Calculated properties

Compound; Space group; Method; Remark; Result
Rb2CaZnAs2; Ibam, #72; r2SCAN+rVV10; -; "m*_DOS (electrons) 0.19 m_e; effective density of states for electrons at T = 300 K 2.1e+18 per cm³; energy separation between the two lowest conduction bands 0.31 eV; hole effective mass mp* 1.3 m_e; density of states effective mass of holes 2.8 m_e; effective density of states in the valence band at 300 K 1.2e+20 per cm³"
Mn4Pd5Cu; Pmmm, #47; DFT-r2SCAN; -; "Mn 3d PDOS at EF (states/eV/Mn atom) 0.10; Pd 4d PDOS at EF (states/eV/Pd atom) 0.058; Cu 3d PDOS at EF (states/eV/Cu atom) 0.10"
AgAuBr2F3; P-1, #2; DFT-r2SCAN; -; E_f -0.85 eV atom⁻¹
Ti6NiAl2; P-62m, #189; DFT-r2SCAN; -; "shortest Ti–Ni distance 2.44 angstrom; shortest Ti–Al distance 2.74 angstrom"
Sr3Pd4P4; Pmmm, #47; DFT-r2SCAN; -; "Sr 4d PDOS at EF (states/eV/Sr atom) 0.18; Pd 4d PDOS at EF (states/eV/Pd atom) 0.20; P 3p PDOS at EF (states/eV/P atom) 0.32"
K4Co3F12; C2/m; r2SCAN+U; -; "m*_DOS (electrons) 14 m_e; effective density of states for electrons at T = 300 K 1.3e+21 per cm³; energy of the next same-spin conduction band above the lowest conduction band 0.00 eV; energy offset to the CBM of the other spin channel 2.53 eV; hole effective mass mp* 35 m_e; density of states effective mass of holes 14 m_e"
SrRh6Si3As; P-6m2, #187; DFT-r2SCAN; -; E_f -0.81 eV atom⁻¹
Hf2CuGe4; Cmcm, #63; DFT-r2SCAN; -; "EFG Vzz (Cu) 1.51 ×10²¹ V/m²; EFG asymmetry (Cu) 0.01; Cu NQCC (absolute value) 8.03 MHz; highest-frequency Cu NQR line 4.02 MHz"
KAgCdS2; P2/c, #13; r2SCAN+rVV10; -; "electron effective mass m* along a direction tilted 10° from the reciprocal axis a* 0.32 m_e; electron effective mass in a direction tilted 10 degrees from the c axis 0.45 m_e; electron effective mass along b 1.1 m_e"
TlBr3; C2/m, #12; r2SCAN+rVV10; -; "elastic constant C11 29.0 GPa; elastic constant C12 13.4 GPa; elastic constant C13 5.9 GPa; elastic constant C22 30.1 GPa; elastic constant C23 6.5 GPa; elastic constant C33 22.2 GPa"
SrAlSbO5; C2/c, #15; DFT-r2SCAN; -; "EFG Vzz (Sr) 13.3 ×10²¹ V/m²; EFG asymmetry (Sr) 0.32; Sr NQCC (absolute value) 97.7 MHz; highest-frequency Sr NQR line 16.2 MHz; EFG Vzz (Al) -0.81 ×10²¹ V/m²; EFG asymmetry (Al) 0.56"
Sc3NiPd2; P4/mmm, #123; DFT-r2SCAN; -; E_f -0.76 eV atom⁻¹
TlSmMo2O8; P4/nnc, #126; DFT-r2SCAN; 4f levels left out; "calculated Eg (direct) 3.78 eV; calculated Eg^SOC 3.71 eV; calculated lowest direct bandgap including spin-orbit interaction 3.73 eV"
Sr4Pd2Al3; C2/m, #12; DFT-r2SCAN; -; N(EF) 0.55 per eV per atom
Ba4Nb2WO12; R3m, #160; DFT-HSE06; -; calculated electronic band gap 4.18 eV
Mn4Co8GeSi3; R-3m; DFT-r2SCAN; -; volume per atom 11.0 A^3/atom